First-principles data

[LAK on r2SCAN geometries] amorphous InGaZnO4 of low density (5.24 g/cm³), In atom (neighbours O at 2.13, 2.13, 2.14, 2.15, 2.34 and 2.35 Å; nearest metal Zn at 2.97 Å; 4.88 Å from the defect) at an O vacancy (charge +1; the missing O was bonded to 2 Ga and 1 Zn; nearest metals Ga at 1.8 Å, Zn at 2.1 Å, Ga at 2.5 Å, In at 3.4 Å and In at 3.7 Å) (remark: not checked against measurements; a learned potential made the glass; the isotropic part lacks core polarization; this form is never the stable one in HSE06): isotropic hyperfine parameter a for In-115 = 43.2 MHz, A_min(¹¹⁵In) (hyperfine principal value of smallest magnitude) = 41.8 MHz, ¹¹⁵In A-tensor principal value (middle by absolute value) = 41.9 MHz, ¹¹⁵In HFCC (largest-magnitude principal component) = 45.9 MHz